Simulation summary

Within r²SCAN, the Ir3FeRu(001) surface (C2/m) (10.2 Å thin film) (remark: doubtful) is found to have a work function of 5.3 eV.
Within GGA-PBEsol, the Fe2CoSe4(010) surface (C2/m) (8.7 Å thin film) is found to have a work function of 4.9 eV.
Within GGA-PBEsol, the (100) surface of MnZn2N3 (Cmc21) (9.4 Å film) (remark: not the ground state) is found to have a work function of 4.3 eV.
Within DFT-LDA, the (111) surface of Sc6In2O (Fm-3m) (20.5 Å film) is found to have a work function of 4.0 eV.